Computed values

Within r2SCAN with semicore states, an In atom (bonded to 5 O at 2.08 to 2.26 Å) in amorphous In-Ga oxide (In:Ga = 2:1) (defect-free, quenched sample 6) (remark: such values missed their lab check, which had only other elements; a learned potential made the glass; the sign means little, as η is near 1) is found to have an indium-115 quadrupolar coupling C_Q of 203 MHz.
Within DFT (r2SCAN), an In atom (bonded to 5 O and 1 H; to 5 O without the defect; 1.90 Å from the defect) at interstitial H (charge -1; as H on metal; nearest metals In at 1.8 Å, In at 1.9 Å, Zn at 2.2 Å, Zn at 3.5 Å and In at 3.5 Å) in amorphous In-Zn-O with In:Zn = 5:1 (remark: such values missed their lab check, which had only other elements; a learned potential made the glass; usually not the lowest form at this charge) is found to have an indium-115 quadrupolar coupling C_Q of -214 MHz and a quadrupolar asymmetry of 0.86.
An In atom (bonded to 5 O; 3.51 Å from the defect) at interstitial H (charge -1; as a hydroxyl; nearest metals Zn at 2.1 Å, Zn at 2.4 Å, In at 2.7 Å, In at 2.8 Å and In at 2.9 Å) in amorphous In-Zn oxide (In:Zn = 2:1) was studied in LAK on r2SCAN geometries (remark: such values missed their lab check, which had only other elements; a learned potential made the glass; it may ionize in a larger cell; metals trap two of the electrons, and in HSE06 such forms are almost never as stable as charge +1), where its indium-115 quadrupolar coupling C_Q equals 208 MHz.